Computed values

crystal & case & method & remark & log10 of the uptake rate on Pt(111) over that on SiO2 (150 °C) & log10 of the uptake rate on Pt(111) over that on SiO2 (250 °C) & log10 of the uptake rate on Pt(111) over that on SiO2 (350 °C) \\
\hline
clean Pt(111) compared with amorphous SiO2 with an OH density of 4.1 nm⁻² & initial uptake of bis(cyclopentadienyl)ruthenium with no inhibitor, precursor pressure at the surface 10 Pa & transition-state theory on r2SCAN+rVV10 (no better than guessing on published processes) & this method missed its lab check on sticking probabilities; first steps on ideal surfaces, not a film's selectivity; one patch of a glass that a learned potential made; the slab has a lower form; this approach missed its lab check on selectivity; uptake on Pt(111) may be too high & 18.2 & 14.6 & 12.2 \\